Formula  Space group  Theory  Remark  Theoretical band gap [eV]
tetragonal N1 Ta1 Zr1  P4/nmm  HSE06  -  0.00
trigonal Cl6 Np1 Sn1 Tl1  P-31c  r2SCAN+rVV10  -  1.87
trigonal Ba2 Mg12 Si7  P-3  r2SCAN  -  0.35
tetragonal Ag1 Sc3 Zr2  P4/mmm  r2SCAN  -  0.00
MnWF6  R-3  HSE06  -  2.05
erbium stannate pyrochlore  -  HSE06  4f levels left out  4.52
C12H12CoN4O4  C2/c  HSE06  -  3.54
triclinic C8H6ClF3N2O4  P-1  HSE06  -  4.25